Simulation summary

crystal  symmetry  system  functional  remark  result
tetragonal AgRu₇  P4/mmm  -  PBEsol  -  density of states N(E) averaged over approximately EF ± 0.2 eV 1.010 states/eV per atom; Voigt–Reuss–Hill shear modulus 155.0 GPa; Young's modulus (Voigt–Reuss–Hill average) 392.7 GPa; c11 568.9 GPa; c12 90.50 GPa; c13 201.2 GPa
hexagonal Zr₂CdC  P6₃/mmc  -  SevenNet-0 (machine-learned potential)  -  heat of formation -0.6 eV atom⁻¹
orthorhombic Mg₂Cd₅Te₇  Imm2  -  OFR2  -  reciprocal of the direction-averaged inverse hole effective mass 0.276 m_0
trigonal Zn₆Se₅O  P31m  -  HSE06  -  reciprocal of the direction-averaged inverse hole effective mass 0.351 m_0
cubic LiZnN (lithium zinc nitride)  F4̄3m  +0.5% uniaxial strain parallel to [111]  PET-OMat-S+D3(BJ) (machine-learned potential)  -  lowest optical phonon frequency at Γ (imaginary shown as negative) 346.0 cm^-1; mean κ_lat (T = 300 K) 17.13 W/(m K); lattice thermal conductivity perpendicular to the c axis at 300 K 17.22 W/(m K); lattice thermal conductivity in the c direction at 300 K 16.97 W/(m K); average κL at 300 K (isotopically pure) 20.67 W/(m K)
monoclinic Nb₂Ta  C2/m  -  HSE06  -  volume 18 Å³/atom
SrAlSi  Cmcm  -  PET-OMat-S (machine-learned potential)  -  heat of formation -0.2 eV atom⁻¹
Pd7PtIn4  P-1  -  PBEsol  -  heat of formation -0.5 eV atom⁻¹
tetragonal CoSn₂ (cobalt distannide)  I4/mcm  -1.5% uniaxial strain parallel to [110]  LDA+SOC  -  density of states N(E) averaged over approximately EF ± 0.2 eV 0.513 states/eV per atom
rhombohedral Ti₂GaN  R3m  -  PBEsol+SOC  -  density of states N(E) averaged over approximately EF ± 0.2 eV 0.466 states/eV per atom; mean Fermi speed 3.348 10⁵ m/s
monoclinic SrCa₅Se₆  C2/m  -  r2SCAN  -  volume 27 Å³/atom
famatinite Cu₃SbS₄  I4̄2m  -  PET-MAD-S 1.6 (machine-learned potential)  -  lowest optical phonon frequency at Γ (imaginary shown as negative) 74.39 cm^-1
monoclinic Ag₂Bi₂S₃Se  C2  constrained to the Ag₂Tl₂S₃Se lattice  r2SCAN  -  average nearest-neighbor distance ⟨dNN⟩ 2.530 Å; average distance from the Bi site to its 4 nearest neighbors 2.714 Å
Pt3S2SeOTe2  Cm  -  r2SCAN  doubtful: it relaxed to a cell whose proportions differ from the given one's by over 8%  incompressibility 33 GPa
rhombohedral Ca₂BiNbO₆  R3̄  -  r2SCAN  doubtful  me* 0.92 m_0
monoclinic ZnCdSSe  Cm  +0.5% (001) biaxial strain  BLYP+D3(BJ)  -  volume 24 Å³/atom
WC-type molybdenum mononitride  P6̄m2  -  LDA  -  density of states N(E) averaged over approximately EF ± 0.2 eV 0.518 states/eV per atom; mean Fermi speed 6.543 10⁵ m/s
cubic Hf₄BN₃  Pm3̄m  -  r²SCAN+SOC  -  volume 12 Å³/atom
Sr2GeO4  P21/m  -  r2SCAN  -  computed min. direct gap 4.389 eV
Na4AuIBrCl  P2/m  -1.6% uniaxial strain along [001]  PBEsol  -  volume 27 Å³/atom
rhombohedral H₆O₂ICl  R3m  -  rVV10  -  incompressibility 13 GPa
trigonal InSiCN  P3m1  -  r2SCAN  without LO-TO splitting  highest optical phonon frequency at Γ 820 cm^-1
MnP-type NiSi  Pnma  +2% biaxial strain in the (100) plane, other dimensions held  r2SCAN  -  strain energy 11.55 meV/atom; average in-plane normal stress (+ tensile, − compressive) 7.274 GPa
alpha-tin  Fd3̄m  +3% (001) biaxial strain  r²SCAN+D3(BJ)  -  density of states N(E) averaged over approximately EF ± 0.2 eV 0.046 states/eV per atom; strain energy 12.49 meV/atom; average in-plane normal stress (+ tensile, − compressive) 1.871 GPa